Crystal	Space group	System	Theory	Remark	Result
Rh3Bi2S2	C2/m	r2SCAN structure, axes c < b < a	r2SCAN + Boltzmann transport with a constant relaxation time	this method missed its lab check on Hall coefficients for a constant mean free path; a component's sign depends on the scattering that is assumed; so anisotropic that a polycrystal's value can lie far from the mean	295 K ordinary Hall coeff. (low field, avg. over directions, − for electrons, + for holes) -1.29 ×10⁻¹⁰ m³/C
Ni3Sn4	C2/m	axes b < c < a	r2SCAN + Boltzmann transport with electron-phonon scattering	this method missed its lab check on Hall coefficients for a constant mean free path; so anisotropic that a polycrystal's value can lie far from the mean	295 K ordinary Hall coeff. (low field, avg. over directions, − for electrons, + for holes) 2.17 ×10⁻¹⁰ m³/C; phonon-limited Hall mobility at 295 K from direction-averaged transport coefficients 17 cm²/(V s)
Zr5AlPb3	P63/mcm	r2SCAN structure	HSE06 + Boltzmann transport with a constant relaxation time	the same calculation in r2SCAN missed its lab check on Hall coefficients for a constant mean free path; the mean Hall coefficient's sign depends on the scattering that is assumed; so anisotropic that a polycrystal's value can lie far from the mean	ordinary Hall coefficient for B ∥ a and ω$_{cτ}$ ≪ 1 at 295 K (R$_{H}$ < 0 for electrons) -1.20 ×10⁻¹⁰ m³/C; low-field ordinary Hall coeff. (295 K, B ∥ c, n-type negative) 0.014 ×10⁻¹⁰ m³/C; 295 K ordinary Hall coeff. (low field, avg. over directions, − for electrons, + for holes) -0.798 ×10⁻¹⁰ m³/C
full-Heusler GaNbNi$_{2}$	-	r2SCAN structure	r2SCAN + Boltzmann transport with a constant mean free path	this method missed its lab check; the lattice has imaginary phonons at 295 K in one or more functionals	low-field ordinary Hall constant at 295 K (positive if hole-like) 3.00 ×10⁻¹⁰ m³/C
Nb$_{3}$Te	No. 223	r2SCAN structure	HSE06 + Boltzmann transport with a constant mean free path	the same calculation in r2SCAN missed its lab check	low-field ordinary Hall constant at 295 K (positive if hole-like) -3.17 ×10⁻¹⁰ m³/C
Li$_{4}$Sb$_{4}$Sr$_{3}$	No. 71	r2SCAN structure, axes a < b < c	HSE06 + Boltzmann transport with a constant relaxation time	the same calculation in r2SCAN missed its lab check on Hall coefficients for a constant mean free path; without dispersion, so weakly bound layers or chains may lie too far apart; its Fermi surface is small, so slight doping could change this greatly; a component's sign depends on the scattering that is assumed; so anisotropic that a polycrystal's value can lie far from the mean	ordinary Hall coefficient for B ∥ a and ω$_{cτ}$ ≪ 1 at 295 K (R$_{H}$ < 0 for electrons) 116 ×10⁻¹⁰ m³/C; low-field Hall coefficient R$_{0}$ for H ∥ b at T = 295 K 449 ×10⁻¹⁰ m³/C; low-field ordinary Hall coeff. (295 K, B ∥ c, n-type negative) 201 ×10⁻¹⁰ m³/C; 295 K ordinary Hall coeff. (low field, avg. over directions, − for electrons, + for holes) 255 ×10⁻¹⁰ m³/C
CuTi$_{2}$	No. 139	-	r2SCAN + Boltzmann transport with electron-phonon scattering	this method missed its lab check on Hall coefficients for a constant mean free path	ordinary Hall coefficient for B ∥ a and ω$_{cτ}$ ≪ 1 at 295 K (R$_{H}$ < 0 for electrons) 8.32 ×10⁻¹⁰ m³/C; low-field ordinary Hall coeff. (295 K, B ∥ c, n-type negative) 0.917 ×10⁻¹⁰ m³/C; 295 K ordinary Hall coeff. (low field, avg. over directions, − for electrons, + for holes) 5.85 ×10⁻¹⁰ m³/C; phonon-limited Hall mobility at 295 K from direction-averaged transport coefficients 22 cm²/(V s)
LaPtAl	Pnma	r2SCAN structure, axes b < a < c	r2SCAN with spin–orbit coupling + Boltzmann transport with a constant mean free path	the same calculation in r2SCAN missed its lab check; the mean Hall coefficient's sign depends on the scattering that is assumed	ordinary Hall coefficient for B ∥ a and ω$_{cτ}$ ≪ 1 at 295 K (R$_{H}$ < 0 for electrons) -6.99 ×10⁻¹⁰ m³/C; low-field Hall coefficient R$_{0}$ for H ∥ b at T = 295 K -14.1 ×10⁻¹⁰ m³/C; low-field ordinary Hall coeff. (295 K, B ∥ c, n-type negative) 0.334 ×10⁻¹⁰ m³/C; 295 K ordinary Hall coeff. (low field, avg. over directions, − for electrons, + for holes) -6.92 ×10⁻¹⁰ m³/C
As$_{4}$BaCu$_{8}$	No. 87	r2SCAN structure	HSE06 + Boltzmann transport with a constant mean free path	the same calculation in r2SCAN missed its lab check; so anisotropic that a polycrystal's value can lie far from the mean	ordinary Hall coefficient for B ∥ a and ω$_{cτ}$ ≪ 1 at 295 K (R$_{H}$ < 0 for electrons) 4.76 ×10⁻¹⁰ m³/C; low-field ordinary Hall coeff. (295 K, B ∥ c, n-type negative) 3.46 ×10⁻¹⁰ m³/C; 295 K ordinary Hall coeff. (low field, avg. over directions, − for electrons, + for holes) 4.33 ×10⁻¹⁰ m³/C
Ti2GaC MAX phase	P63/mmc	-	r2SCAN + Boltzmann transport with electron-phonon scattering	this method missed its lab check on Hall coefficients for a constant mean free path; so anisotropic that a polycrystal's value can lie far from the mean	ordinary Hall coefficient for B ∥ a and ω$_{cτ}$ ≪ 1 at 295 K (R$_{H}$ < 0 for electrons) 0.801 ×10⁻¹⁰ m³/C; low-field ordinary Hall coeff. (295 K, B ∥ c, n-type negative) 1.93 ×10⁻¹⁰ m³/C; 295 K ordinary Hall coeff. (low field, avg. over directions, − for electrons, + for holes) 1.18 ×10⁻¹⁰ m³/C; phonon-limited Hall mobility at 295 K from direction-averaged transport coefficients 8.2 cm²/(V s)
LiPd$_{2}$Sn	No. 225	r2SCAN structure	LAK + Boltzmann transport with a constant relaxation time	the same calculation in r2SCAN missed its lab check on Hall coefficients for a constant mean free path; the lattice has imaginary phonons at 295 K in one or more functionals	low-field ordinary Hall constant at 295 K (positive if hole-like) 0.261 ×10⁻¹⁰ m³/C
NiAs-type CuSn	P63/mmc	-	RPBE + Boltzmann transport with electron-phonon scattering	the same calculation in r2SCAN missed its lab check on Hall coefficients for a constant mean free path	ordinary Hall coefficient for B ∥ a and ω$_{cτ}$ ≪ 1 at 295 K (R$_{H}$ < 0 for electrons) -0.611 ×10⁻¹⁰ m³/C; low-field ordinary Hall coeff. (295 K, B ∥ c, n-type negative) -1.03 ×10⁻¹⁰ m³/C; 295 K ordinary Hall coeff. (low field, avg. over directions, − for electrons, + for holes) -0.750 ×10⁻¹⁰ m³/C; phonon-limited Hall mobility at 295 K from direction-averaged transport coefficients 11 cm²/(V s)
CsCl-type MgPd	-	r2SCAN structure	r2SCAN + Boltzmann transport with a constant relaxation time	this method missed its lab check on Hall coefficients for a constant mean free path; the lattice has imaginary phonons at 295 K in one or more functionals	low-field ordinary Hall constant at 295 K (positive if hole-like) -0.159 ×10⁻¹⁰ m³/C
Al$_{2}$Ba$_{3}$Ge$_{2}$	No. 71	r2SCAN structure, axes a < b < c	PBEsol + Boltzmann transport with a constant mean free path	the same calculation in r2SCAN missed its lab check; a component's sign depends on the scattering that is assumed; so anisotropic that a polycrystal's value can lie far from the mean	ordinary Hall coefficient for B ∥ a and ω$_{cτ}$ ≪ 1 at 295 K (R$_{H}$ < 0 for electrons) 31.5 ×10⁻¹⁰ m³/C; low-field Hall coefficient R$_{0}$ for H ∥ b at T = 295 K -1.52 ×10⁻¹⁰ m³/C; low-field ordinary Hall coeff. (295 K, B ∥ c, n-type negative) 1.85 ×10⁻¹⁰ m³/C; 295 K ordinary Hall coeff. (low field, avg. over directions, − for electrons, + for holes) 10.6 ×10⁻¹⁰ m³/C
Al$_{9}$Rh$_{2}$	No. 14	r2SCAN structure, axes a < b < c	r2SCAN + Boltzmann transport with a constant mean free path	this method missed its lab check	295 K ordinary Hall coeff. (low field, avg. over directions, − for electrons, + for holes) 4.64 ×10⁻¹⁰ m³/C
Al$_{3}$Pd$_{5}$	No. 55	r2SCAN structure, axes c < a < b	HSE06 + Boltzmann transport with a constant relaxation time	the same calculation in r2SCAN missed its lab check on Hall coefficients for a constant mean free path; a component's sign depends on the scattering that is assumed	ordinary Hall coefficient for B ∥ a and ω$_{cτ}$ ≪ 1 at 295 K (R$_{H}$ < 0 for electrons) -0.177 ×10⁻¹⁰ m³/C; low-field Hall coefficient R$_{0}$ for H ∥ b at T = 295 K -0.700 ×10⁻¹⁰ m³/C; low-field ordinary Hall coeff. (295 K, B ∥ c, n-type negative) -3.35 ×10⁻¹⁰ m³/C; 295 K ordinary Hall coeff. (low field, avg. over directions, − for electrons, + for holes) -1.41 ×10⁻¹⁰ m³/C
β-NbPd$_{3}$	No. 59	r2SCAN structure, axes c < a < b	r2SCAN with spin–orbit coupling + Boltzmann transport with a constant mean free path	the same calculation in r2SCAN missed its lab check; a component's sign depends on the scattering that is assumed; so anisotropic that a polycrystal's value can lie far from the mean	ordinary Hall coefficient for B ∥ a and ω$_{cτ}$ ≪ 1 at 295 K (R$_{H}$ < 0 for electrons) 2.90 ×10⁻¹⁰ m³/C; low-field Hall coefficient R$_{0}$ for H ∥ b at T = 295 K -2.33 ×10⁻¹⁰ m³/C; low-field ordinary Hall coeff. (295 K, B ∥ c, n-type negative) 4.49 ×10⁻¹⁰ m³/C; 295 K ordinary Hall coeff. (low field, avg. over directions, − for electrons, + for holes) 1.68 ×10⁻¹⁰ m³/C
I$_{2}$La$_{2}$P	No. 164	r2SCAN structure	PBEsol + Boltzmann transport with a constant mean free path	the same calculation in r2SCAN missed its lab check; without dispersion, so weakly bound layers or chains may lie too far apart; so anisotropic that a polycrystal's value can lie far from the mean; numerically unsure, as it hardly conducts in one direction	ordinary Hall coefficient for B ∥ a and ω$_{cτ}$ ≪ 1 at 295 K (R$_{H}$ < 0 for electrons) -4.89 ×10⁻¹⁰ m³/C; low-field ordinary Hall coeff. (295 K, B ∥ c, n-type negative) -10.1 ×10⁻¹⁰ m³/C; 295 K ordinary Hall coeff. (low field, avg. over directions, − for electrons, + for holes) -6.63 ×10⁻¹⁰ m³/C
BCLuNi	No. 129	r2SCAN structure	r2SCAN + Boltzmann transport with a constant mean free path	this method missed its lab check; a component's sign depends on the scattering that is assumed	ordinary Hall coefficient for B ∥ a and ω$_{cτ}$ ≪ 1 at 295 K (R$_{H}$ < 0 for electrons) -7.13 ×10⁻¹⁰ m³/C; low-field ordinary Hall coeff. (295 K, B ∥ c, n-type negative) 2.32 ×10⁻¹⁰ m³/C; 295 K ordinary Hall coeff. (low field, avg. over directions, − for electrons, + for holes) -3.98 ×10⁻¹⁰ m³/C
BaPdSn$_{3}$	No. 107	r2SCAN structure	r2SCAN + Boltzmann transport with a constant mean free path	this method missed its lab check; a component's sign depends on the scattering that is assumed; the bands' parts of the mean Hall coefficient nearly cancel, so unequal scattering could change even its sign	ordinary Hall coefficient for B ∥ a and ω$_{cτ}$ ≪ 1 at 295 K (R$_{H}$ < 0 for electrons) -1.14 ×10⁻¹⁰ m³/C; low-field ordinary Hall coeff. (295 K, B ∥ c, n-type negative) 6.01 ×10⁻¹⁰ m³/C; 295 K ordinary Hall coeff. (low field, avg. over directions, − for electrons, + for holes) 1.24 ×10⁻¹⁰ m³/C
Ge$_{3}$Rh$_{5}$	No. 55	r2SCAN structure, axes c < a < b	PBEsol + Boltzmann transport with a constant mean free path	the same calculation in r2SCAN missed its lab check; a component's sign depends on the scattering that is assumed	ordinary Hall coefficient for B ∥ a and ω$_{cτ}$ ≪ 1 at 295 K (R$_{H}$ < 0 for electrons) 1.16 ×10⁻¹⁰ m³/C; low-field Hall coefficient R$_{0}$ for H ∥ b at T = 295 K 2.15 ×10⁻¹⁰ m³/C; low-field ordinary Hall coeff. (295 K, B ∥ c, n-type negative) 0.065 ×10⁻¹⁰ m³/C; 295 K ordinary Hall coeff. (low field, avg. over directions, − for electrons, + for holes) 1.12 ×10⁻¹⁰ m³/C
orthorhombic BW	-	r2SCAN structure, axes c < a < b	r2SCAN with spin–orbit coupling + Boltzmann transport with a constant mean free path	the same calculation in r2SCAN missed its lab check	ordinary Hall coefficient for B ∥ a and ω$_{cτ}$ ≪ 1 at 295 K (R$_{H}$ < 0 for electrons) -0.499 ×10⁻¹⁰ m³/C; low-field Hall coefficient R$_{0}$ for H ∥ b at T = 295 K -0.903 ×10⁻¹⁰ m³/C; low-field ordinary Hall coeff. (295 K, B ∥ c, n-type negative) -0.975 ×10⁻¹⁰ m³/C; 295 K ordinary Hall coeff. (low field, avg. over directions, − for electrons, + for holes) -0.792 ×10⁻¹⁰ m³/C
B20 PtAl	P213	r2SCAN structure	PBEsol + Boltzmann transport with a constant mean free path	the same calculation in r2SCAN missed its lab check	low-field ordinary Hall constant at 295 K (positive if hole-like) 15.7 ×10⁻¹⁰ m³/C
GeSc	No. 63	r2SCAN structure, axes c < a < b	r2SCAN + Boltzmann transport with a constant mean free path	this method missed its lab check; so anisotropic that a polycrystal's value can lie far from the mean	ordinary Hall coefficient for B ∥ a and ω$_{cτ}$ ≪ 1 at 295 K (R$_{H}$ < 0 for electrons) -0.617 ×10⁻¹⁰ m³/C; low-field Hall coefficient R$_{0}$ for H ∥ b at T = 295 K 1.86 ×10⁻¹⁰ m³/C; low-field ordinary Hall coeff. (295 K, B ∥ c, n-type negative) 6.59 ×10⁻¹⁰ m³/C; 295 K ordinary Hall coeff. (low field, avg. over directions, − for electrons, + for holes) 2.61 ×10⁻¹⁰ m³/C